With GGA-PBE, we obtain for monoclinic Al$_{6}$P$_{2}$As$_{3}$Sb (Cm) a lowest optical phonon at the zone centre (negative if imaginary) of 73.62 cm⁻¹.
Calculations on hexagonal Gd$_{2}$CuGa$_{3}$ (P6$_{3}$/mmc) with PBE+U yield a largest spin moment on one atom of 7.050 μB.
Calculations on orthorhombic La$_{4}$Se$_{3}$S$_{2}$O$_{2}$ (Amm2) (under an applied pressure of 1 GPa) with GGA-PBE yield a lattice constant a of 9.666 Å, a lattice constant b of 4.200 Å, a lattice constant c of 13.67 Å, a density of 5.319 g/cm³, a mean distance to the nearest neighbour of 2.572 Å and a shortest distance from S to its first shell of neighbours of 2.602 Å.
Calculations on monoclinic ordered Sn$_{0.75}$Si$_{0.25}$O$_{2}$ (C2/m) with GGA-PBEsol yield a lattice constant a of 9.125 Å, a lattice constant b of 6.181 Å, a lattice constant c of 4.680 Å, a density of 6.445 g/cm³, a mean distance to the nearest neighbour of 1.903 Å and a β of the conventional cell of 90.09 °.
With GGA-PBE, we obtain for RhO2 (Fm-3m) (remark: doubtful: it includes the strain energy of another functional's geometry) an energy relative to the rutile structure of 308.1 meV/atom.
With GGA-PBEsol, we obtain for trigonal Si$_{2}$CGe (P3m1) a lattice constant a of 3.421 Å, a lattice constant c of 11.82 Å, a density of 3.904 g/cm³ and a mean distance to the nearest neighbour of 2.055 Å.
With DFT-LDA, we obtain for monoclinic Y$_{2}$Sc$_{4}$InN$_{7}$ (Cm) a volume of 12 Å³/atom.
Calculations on elemental bismuth-II with revPBE+D3(BJ) yield a density of states within about 0.4 eV of the Fermi level of 0.543 states/eV per atom.
Calculations on a sheet of Ti$_{2}$N$_{2}$ClBr (cell parameters taken from Zr$_{2}$N$_{2}$ClBr) with GGA-PBE (remark: doubtful) yield an ionization potential of 7.0 eV.
With rigid-ion Morse (force field), we obtain for SrCaTiSnO6 (Pmmm) (at 2.5 GPa) a volume of 12 Å³/atom.
With PBE+D3(BJ), we obtain for 3R-WS2 (R3m) a lattice constant a of 3.156 Å, a lattice constant c of 18.10 Å, a density of 7.910 g/cm³, a mean distance to the nearest neighbour of 2.408 Å, a shortest distance from S to its first shell of neighbours of 2.407 Å and a longest distance from S to its first shell of neighbours of 2.408 Å. Experimentally, it has a = 3.16, c = 18.45 Å (3R) and a density of 7.73 g/cm³ (3R).
Calculations on tetragonal SnZnSe$_{2}$ (P4/mmm) with GGA-PBE yield a density of states within about 0.2 eV of the Fermi level of 0.483 states/eV per atom and a mean Fermi velocity of 5.563 10⁵ m/s.